According to ωB97M-V//ωB97X-D3(BJ), gaseous V(O)Me3 (name: trimethyloxovanadium) has a C 2p contribution to the orbital from which the electron is removed in vertical ionisation of 60 %, a V 3d contribution to the orbital from which the electron is removed in vertical ionisation of 28 % and a r_rms (ionized orbital, vertical ionization) of 1.5 Å.

According to PW6B95-D3(BJ)//ωB97X-D3(BJ), the gas-phase reaction Hf(CH3)2Cp2 + cyclo[NHSiH2NHSiH2] → Hf(NHSiH2NHSiH2(cyclo[CHCHCHCHCH]))(CH3)2Cp (second reactant: a molecular model of a silazane ring of two Si; surface modeled: silicon nitride) (remark: not checked against measurements; the new group bends back onto the metal, which a surface may not allow; a structure keeps a stray imaginary mode) has a heat of reaction ΔH at 298 K of 20.6 kJ mol⁻¹.

According to r2SCAN+rVV10//PBE0-D3(BJ), the gas-phase reaction Al(C2H5)2(hfac) → AlH(C2H5)(hfac) + C2H4 (hfac: hexafluoroacetylacetonate) (remark: the same calculation in ωB97M-V missed its lab check on main-group barriers) has a ΔH‡ at 298 K for one step of 197.3 kJ mol⁻¹.

At the HSE06 (relaxed in HSE06) level, N on O's site in amorphous InGaZnO4 (cooled at 270 K/ps) (at an O site originally bonded to Zn at 1.87 Å, Zn at 1.98 Å, In at 2.08 Å, In at 2.22 Å) (remark: a learned potential made the glass; not checked against measurements, and a related check on crystals missed; one site in one model; includes a lasting rearrangement of the glass) shows an effective correlation energy U_eff of -0.61 eV.

At the PBE0-D3(BJ) level, the gas-phase reaction SnH2(py) → SnH2 + pyridine (py: pyridine) (remark: not checked against measurements) shows a reaction enthalpy for bond cleavage at 298 K of 95.5 kJ mol⁻¹ and a ΔS of reaction at T = 298 K and p = 1 bar of 132 J/(mol K).

According to DFT-HSE06, a Mg_Ti center in anatase titanium dioxide [I41/amd] (charge -1, spin 1/2, about C2v symmetry, nucleus: O with 3 Ti at 1.93 to 1.99 Å, 2.71 Å from the atom with the most spin, mean of 4 alike) (remark: this charge is never the stable one) has a p contribution to the site's PAW-sphere spin magnetisation of 0.032 electrons.

According to LC-ωPBE-D3(BJ)/SMD//B3LYP-D4, the hydrolytic scission of the Si–N linkage of Si(NHSiH3)2F-NHSiH3, a molecular model of silicon nitride, facilitated by F⁻ in aqueous medium (explicit solvation by 3 further H2O, 1 mol dm⁻³ etchant, by an associative mechanism) (remark: this method missed its lab check; the change with temperature is unreliable; ωB97M-V's Si-N barriers are far below those from measured etch rates) has a log10 of the per-bond transition state theory rate in s⁻¹ at 80 °C in 1 M etchant of 0.9.

At the HSE06 on r2SCAN geometries level, GaAs (F-43m) with Be on 3.7% of the Ga sites (8.1×10²⁰ cm⁻³) (periodic array of neutral dopants, at the undoped r2SCAN lattice, no spin-orbit coupling) (remark: this method missed its lab check) shows a calculated Δ(E_C − E_V) on doping for the host-like band edges of -0.009 eV.

According to r2SCAN-D4/SMD//B3LYP-D4 with 12 explicit outer waters, the aqueous-phase conversion of [SiO(OH)3]⁻ to [Si(C3H2O4)(OH)3]⁻ by C3H4O4 with release of H2O (ligand, in any protonation state: malonate) (remark: not checked against measurements, and ωB97M-V/SMD's mean absolute error on binding constants is 1.8 log units) has a log K_eq at 25 °C of 0.8.

According to one-shot HSE06 on r2SCAN+rVV10 orbitals and geometries, an antipolar Pbca Hf0.5Zr0.5O2 (001) slab in vacuum (8 cation layers) (clean slab, Hf and Zr on alternating planes, indexed to a 10.0 × 5.2 × 5.1 Å bulk cell) (remark: this method missed its lab check; the k-mesh can miss a band edge) has an ionisation energy I from bulk E_v (mean of top and bottom faces) of 8.08 eV.

At the LAK on r2SCAN geometries level, an H that isn't a hydroxyl's at an O vacancy holding one H (charge 0; with one electron trapped on metals) in a-InGaZnO (In:Ga:Zn = 1:3:6) (remark: not checked against measurements; a learned potential made the glass; such forms are almost never the stable ones; some sites may ionize in a larger cell) shows a ¹H hyperfine Fermi contact term (14-site average) of 68 MHz, a minimum isotropic ¹H hyperfine coupling constant over 14 sites of 2 MHz, a maximum isotropic ¹H hyperfine coupling constant over 14 sites of 220 MHz, a site-to-site variation in the isotropic ¹H hyperfine coupling (1σ, 14 sites) of 76 MHz, an isotropic ¹H hyperfine coupling (mean over the 5 sites where it's bonded to 1 Ga and 1 Zn) of 59 MHz and an isotropic ¹H hyperfine coupling (mean over the 3 sites where it's bonded to 1 Ga and 2 Zn) of 70 MHz.

According to optB88-vdW//rev-vdW-DF2, the reaction Ru(dmbd)* + O* → Ru* + CH3C(CH2)C(CH2)(CH3)O* on Ru(10-11) (dmbd: 2,3-dimethylbutadiene) (remark: the same calculation in rev-vdW-DF2 missed its lab check; the saddle is only one stage's, and another may be higher; DFT didn't follow the whole path) has an E_a relative to separately adsorbed reactants of 2.65 eV.

According to rev-vdW-DF2, the reaction AlH(EtCp)* → AlH* + (EtCp)* on Al-terminated RuAl(100) (remark: this method missed its lab check; DFT didn't follow the whole path) has a transition-state energy relative to the adsorbed reactant of 0.40 eV.

At the ωB97M(2)//PBE0-D3(BJ) level, the gas-phase reaction BiH2(OEt) → BiH2(OH) + C2H4 (remark: not checked against measurements) shows a heat of reaction at 298 K (ΔH, negative if exothermic) of 65.1 kJ mol⁻¹.

At the B2GP-PLYP-D3(BJ)//ωB97X-D3(BJ) level, the gas-phase dissociative ionization e⁻ + SnH3(NMe2) → SnH3⁺ + NMe2 + 2 e⁻ (remark: not checked against measurements) shows a thermochemical threshold E_th(0 K) of 10.15 eV.

According to r2SCAN on r2SCAN+rVV10 geometries, one Cl2 molecule in amorphous Si4O5N2 (at one cell's bottleneck, in a ring of 6 Si, 1 N and 5 O atoms, centred 1.95 Å from the nearest atom of the undisturbed glass, closest contact Cl to O 2.65 Å) (remark: not checked against measurements; a learned potential made the glass; for the intact gas, which may also react with the glass) has a bottleneck energy of the easiest permeation path through the glass, relative to the permeant in vacuum of 3.06 eV and a diffusion barrier (highest point on the lowest-barrier path through the glass, relative to the lowest-energy site) of 3.11 eV.